First-principles data

Be9B2C2 (P4/mmm) by r²SCAN+rVV10 -> E_f 0.01 eV per atom
lithium calcium nitride LiCa2N3 (P6_3/mmc) by DFT-PBE -> E_f -0.59 eV per atom
copper manganese fluoride CuMnF5 (P-1) by DFT-r2SCAN -> E_f -2.38 eV per atom
intermetallic CeNi2 (Fd-3m) by DFT-r2SCAN -> E_f -0.31 eV per atom
A15 Mo3Be by DFT-PBE -> E_f 0.00 eV per atom
ordered MgTe0.5S0.5 (P4_12_12) by DFT-PBE -> E_f -1.11 eV per atom
NaCuTe (P63/mmc) by r²SCAN+rVV10 -> E_f -0.57 eV per atom
intermetallic Sm7Rh3 (P6_3mc) by DFT-PBE -> E_f -0.53 eV per atom
cadmium manganese oxide CdMn2O4 (I4_1/amd) by DFT-r2SCAN -> E_f -1.87 eV per atom
Sr2CrOsO6 (R-3) by r²SCAN+rVV10 -> E_f -2.49 eV per atom
C14 Laves phase DyMg2 (P63/mmc) by DFT-PBE -> E_f -0.07 eV per atom
YSiTe3 (P2_1/c) by DFT-r2SCAN -> E_f -0.87 eV per atom